Simulation summary

Formula	System	Theory	Sn–O_sulfuryl distance [Å]	Minimum Sn–O(H2O) bond distance [Å]	Maximum Sn–O(water) bond length [Å]
aqueous [Sn(HSO4)(H2O)4]⁺	roughly square pyramidal, singlet, ligand bound by 1 sulfuryl O, protonated at sulfuryl O; ligand, in any protonation state: sulfate	B3LYP-D4/C-PCM with no outer waters	2.490	2.360	2.681